Computed values

Calculations on LiAgCl2 in Fd-3m, cubic with HSE06 hybrid DFT yield a calculated minimum vertical gap between the valence and conduction bands of 4.12 eV.